Simulation summary

## cubic FrAlO₂ [No. 227]
HSE06 hybrid DFT results
calculated band gap: 5.64 eV